Relaxed structures from a DFT study of an O vacancy near the interface of amorphous La2O3 on amorphous SiO2

They can include metastable forms and reference structures, such as a clean host or a free molecule. Learned potentials proposed many of the starting structures, and made any amorphous part.

A periodic cell (La72O247Si70), relaxed in HSE06:
389
Lattice="11 11 0 -11 11 0 0 0 26.0342" pbc="T T T"
Si 1.334 3.884 0.037
O 4.574 16.754 0.002
La -6.108 10.427 0.113
La 4.9 10.402 0.131
Si 1.353 14.874 0.063
O -5.321 8.098 0.275
O 5.69 8.086 0.26
O 0.975 8.17 0.33
O 0.949 19.159 0.328
La -9.668 11.881 0.446
La 1.334 11.872 0.475
O -3.591 10.799 0.599
O 7.404 10.824 0.624
La -2.302 3.024 0.781
O 0.079 3.242 0.825
O 2.692 3.355 0.828
O -1.029 11.403 0.842
La -2.305 13.983 0.782
O 2.707 14.33 0.849
La -0.693 6.464 0.898
O 9.971 11.408 0.862
O 0.094 14.264 0.869
La -0.686 17.412 0.909
O -8.007 10.47 1.099
O 3.003 10.471 1.117
La 2.792 6.947 1.375
La 2.794 17.995 1.373
O -4.892 14.272 1.55
O 6.078 14.283 1.55
O -2.243 4.966 2.191
O -2.215 15.92 2.198
O -1.503 8.21 2.545
La -3.736 9 2.504
La 7.31 8.988 2.513
O 5.363 10.546 2.483
O -5.634 10.576 2.456
O -1.514 19.114 2.516
O 0.895 6.096 2.558
O 0.914 17.095 2.591
La -4.574 5.361 2.753
La -4.523 16.317 2.802
O 4.098 5.658 2.923
O 1.308 11.946 2.939
O -9.647 12.051 2.918
O -2.406 13.033 2.865
O 8.582 13.075 2.885
O 4.087 16.713 2.927
La 2.733 3.752 3.324
La -0.922 11.063 3.301
La 10.12 11.188 3.32
La 2.716 14.832 3.336
O 2.742 8.237 3.365
La -4.653 12.533 3.428
La 6.312 12.539 3.387
O 2.725 19.268 3.358
La 3.069 10.539 3.485
La -7.925 10.581 3.475
O -4.645 7.515 4.015
O 6.374 7.492 4.022
O -6.892 13.251 4.137
O 4.117 13.293 4.142
La 0.202 7.536 4.187
La -1.391 14.895 4.226
La 0.205 18.591 4.165
La -1.548 3.933 4.267
O -3.05 10.237 4.373
O 8.017 10.224 4.365
O -4.021 4.225 4.574
O -4.033 15.106 4.577
O 0.434 9.81 4.792
O 0.479 20.888 4.752
La 3.995 7.079 4.935
O 0.989 14.66 4.872
La -7.013 7.133 4.951
O -0.792 1.755 5.078
O -0.873 12.635 5.054
O 3.514 4.882 5.6
O 3.551 15.933 5.611
O -0.989 16.783 5.629
O -0.924 5.747 5.66
O -4.626 12.458 5.742
O 6.464 12.54 5.668
La 1.32 1.517 5.835
La 1.251 12.539 5.782
O -7.898 10.698 5.948
O 1.802 7.329 6.049
O 3.006 10.741 5.99
La -3.665 8.535 6.093
La 7.318 8.543 6.09
La 5.333 14.491 6.147
O 1.774 18.36 6.056
La -5.688 14.466 6.167
La -2.525 11.968 6.489
La 8.514 11.968 6.482
La 1.42 5.158 6.819
La 1.402 16.143 6.751
O -5.799 8.153 6.873
O 5.175 8.167 6.857
La 1.331 9.424 6.998
La 1.341 20.481 6.991
O -2.287 3.079 7.577
O -3.672 10.291 7.639
O 7.29 10.318 7.608
O -0.456 10.946 7.647
O -2.287 14.07 7.574
La 4.805 10.534 7.732
La -6.171 10.565 7.692
O 10.466 10.884 7.655
O 1.429 13.774 7.739
La -2.234 16.565 7.726
O 1.418 2.768 7.759
La -2.226 5.576 7.775
O -2.27 7.86 7.808
O -2.367 18.838 7.838
O -4.741 4.93 8.075
O -4.752 15.924 8.062
O 4.967 13.023 8.24
O -6.038 13.028 8.268
O -0.113 5.263 8.644
O -0.118 16.255 8.598
O 2.757 9.893 8.676
O -8.25 10.04 8.667
O 2.887 16.416 8.83
O 2.906 5.399 8.858
La -6.178 6.777 9.03
La 4.835 6.783 9.041
La -1.726 9.732 9.148
La 9.219 9.695 9.156
La -4.013 13.938 9.232
La -0.477 13.889 9.233
La 6.982 13.923 9.224
La -0.485 2.901 9.262
La -7.871 13.947 9.389
La 3.131 13.967 9.353
O -5.877 9.145 9.812
O 5.153 9.15 9.811
O -2.121 12.347 10.011
O 8.866 12.36 10.018
O -2.441 4.483 10.123
O -2.436 15.477 10.121
La 1.149 17.119 10.425
La 1.173 6.115 10.461
O 0.041 8.485 10.506
O -0.022 19.448 10.487
O 1.141 14.704 10.731
O 1.145 3.699 10.758
La 2.871 9.835 10.887
La -8.087 9.861 10.872
O -8.346 12.247 10.949
O 2.631 12.236 10.889
O -4.876 6.573 11.089
O 6.128 6.576 11.097
O 3.197 7.283 11.133
O 3.178 18.277 11.116
O -2.535 9.812 11.404
O 8.446 9.821 11.426
O -4.496 13.404 11.544
O 6.5 13.401 11.542
O -6.846 14.813 11.524
O 4.149 14.806 11.502
La -4.637 8.839 11.672
La 6.35 8.844 11.695
La -2.996 5.334 12.1
La -2.978 16.339 12.095
La -2.486 12.145 12.187
La 8.511 12.144 12.193
O 4.837 10.535 12.442
O -6.12 10.55 12.427
Si -5.623 14.176 12.396
Si 5.365 14.172 12.385
La 1.996 2.609 12.591
O -0.319 6.264 12.649
La -0.744 8.74 12.636
La 1.991 13.6 12.552
O -0.319 17.253 12.642
La -0.745 19.734 12.631
La 4.251 6.093 12.774
La 4.234 17.096 12.757
O 0.007 1.482 12.983
O -9.457 9.693 13.026
O 1.535 9.7 13.046
O 0.012 12.479 12.993
O -2.178 3.374 13.228
O 1.963 5.07 13.221
O -2.174 14.37 13.223
O -4.995 15.447 13.162
O 5.986 15.443 13.157
O 1.96 16.048 13.22
O -2.821 7.574 13.345
O -6.386 13.094 13.389
O 4.597 13.088 13.373
O -2.817 18.574 13.354
Si -6.256 11.489 13.707
Si 4.721 11.486 13.713
Si 0.58 5.627 13.839
Si 0.579 16.616 13.832
O -5.319 7.684 13.864
O 5.686 7.682 13.882
O -1.506 10.705 13.966
O 9.504 10.7 13.968
Si -0.406 0.793 14.4
O -7.677 11.202 14.44
Si -0.414 11.794 14.409
Si -8.961 10.195 14.462
Si 2.027 10.201 14.484
O 3.305 11.217 14.462
Si -3.874 7.732 14.577
Si 7.134 7.734 14.588
O -4.918 11.345 14.641
O 6.063 11.341 14.642
Si -1.548 3.493 14.698
O -0.243 4.48 14.656
Si -1.553 14.493 14.697
O -0.25 15.481 14.659
O 0.945 6.823 14.935
O 0.95 17.818 14.921
O -10.132 11.1 15.167
O 0.847 11.092 15.188
O -1.061 2.042 15.265
O -8.5 8.894 15.33
O 2.497 8.9 15.346
O -1.071 13.042 15.27
O 3.527 6.368 15.422
O -3.655 9.144 15.361
O 7.349 9.152 15.362
O 3.531 17.362 15.415
O -2.706 4.109 15.676
O -3.578 6.592 15.7
Si 2.226 7.37 15.747
O -2.715 15.11 15.668
O -3.57 17.6 15.715
Si 2.23 18.365 15.735
Si -4.294 10.513 15.893
Si 6.704 10.518 15.894
O -5.342 15.779 16.187
O 5.66 15.77 16.188
Si -3.741 5.141 16.366
Si -3.741 16.144 16.367
Si 4.247 5.433 16.599
Si 4.247 16.425 16.592
O -3.182 11.384 16.688
O 7.817 11.403 16.67
O -5.526 10.215 16.898
O 5.487 10.215 16.915
O 3.132 4.317 16.965
O 3.131 15.309 16.956
O 2.097 7.351 17.362
O 2.097 18.349 17.351
O 0.992 2.891 17.733
O 1 13.873 17.731
O 4.49 6.428 17.85
O 4.486 17.42 17.845
O -3.373 5.158 17.959
Si -2.694 12.142 18.023
Si 8.305 12.151 18.011
O -3.372 16.153 17.959
O -1.087 1.336 18.1
O -1.086 12.324 18.111
Si 2.399 3.54 18.18
O -3.403 13.589 18.174
O 7.592 13.594 18.174
Si 2.403 14.533 18.174
Si 3.342 7.439 18.409
Si -5.797 9.875 18.444
Si 3.34 18.434 18.401
O -7.074 8.911 18.537
O 3.925 8.917 18.543
Si 5.206 9.876 18.459
O -7.575 13.378 18.618
O 3.434 13.38 18.622
Si -0.225 2.545 18.749
Si -0.221 13.538 18.747
O -1.213 3.825 18.907
Si -2.833 3.939 18.881
O -1.204 14.823 18.89
Si -2.823 14.935 18.875
O -4.464 9.16 19.065
O 6.53 9.159 19.098
O -6.149 11.233 19.248
O 4.854 11.236 19.26
O 7.881 11.343 19.329
O 1.984 4.534 19.398
O -3.124 11.347 19.35
O 1.983 15.532 19.388
O 2.874 6.937 19.842
Si -7.215 12.311 19.773
Si 3.786 12.315 19.78
O 2.868 17.936 19.835
Si -3.384 9.92 20.013
Si 7.62 9.932 20.023
O 0.385 2.16 20.208
O -1.941 9.213 20.243
O 0.385 13.166 20.212
O 9.059 9.22 20.258
O -8.549 11.54 20.259
O 2.45 11.546 20.264
O -3.341 4.052 20.41
O -3.318 15.052 20.407
Si 2.524 5.534 20.545
Si 2.518 16.532 20.536
O -6.578 13.175 20.988
O 4.419 13.177 20.998
O 3.859 4.826 21.099
Si -9.873 12.005 21.08
Si 1.124 12.008 21.082
O 3.852 15.826 21.099
O 0.335 8.206 21.212
O 0.073 10.798 21.168
O 0.338 19.208 21.214
O 0.073 21.8 21.184
Si -0.729 9.415 21.324
Si -0.727 20.414 21.338
O -4.161 10.14 21.403
O 6.863 10.195 21.416
O 1.507 5.943 21.746
O 1.498 16.937 21.736
Si -6.573 14.533 21.859
Si 4.414 14.535 21.866
Si -3.526 3.823 21.992
Si -3.51 14.825 21.988
O 2.87 8.117 22.236
O 2.871 19.099 22.245
Si 1.354 7.496 22.256
O -5.089 14.87 22.341
Si 1.35 18.487 22.255
O 5.896 14.87 22.357
O -9.329 12.542 22.508
O 1.657 12.54 22.517
O -2.961 13.379 22.508
O 8.028 13.379 22.51
O -2.839 5.018 22.813
O -1.44 9.429 22.762
O -2.828 16.022 22.81
O -1.434 20.413 22.779
Si -4.683 10.088 22.895
Si 6.321 10.111 22.9
O -6.234 9.687 23.093
O 4.769 9.706 23.068
O -7.45 14.311 23.201
O 3.527 14.316 23.203
Si 3.881 8.397 23.445
Si -7.128 8.379 23.462
O -4.597 11.546 23.582
O 6.402 11.556 23.616
O -3.817 9.019 23.737
O 7.178 9.029 23.733
O -6.111 7.191 23.833
O 4.901 7.209 23.809
O 0.85 7.786 23.758
Si -8.515 13.184 23.762
Si 2.473 13.177 23.772
O 0.841 18.768 23.757
Si -2.234 8.712 23.943
Si -3.437 12.659 23.893
Si 7.564 12.672 23.908
O -1.979 7.139 24.007
Si -2.243 19.715 23.962
O -2.001 18.14 24.051
Si -2.681 5.694 24.272
Si -2.692 16.683 24.28
O 1.379 2.988 24.649
O -2.201 11.873 24.608
O 8.801 11.895 24.629
O 1.374 13.975 24.676
O -7.957 8.691 24.83
O 3.06 8.707 24.82
O -10.05 10.33 24.77
O 0.964 10.342 24.779
O -7.629 12.325 24.801
O 3.375 12.325 24.802
O -4.034 13.705 24.931
O 6.977 13.733 24.937
O -4.115 6.002 24.989
Si 1.357 8.832 24.959
O -4.142 16.963 24.978
Si 1.338 19.819 24.959
O -1.798 4.911 25.32
Si -5.476 6.833 25.309
Si 5.514 6.828 25.288
O -1.812 15.889 25.323
O -1.814 9.316 25.376
O 9.166 9.335 25.39
La -6.143 14.485 25.746
La 4.846 14.474 25.728
O 1.334 5.457 25.913
Si -2.161 10.829 25.9
Si 8.832 10.848 25.919
O 1.376 16.448 25.932
O 4.534 5.762 25.993
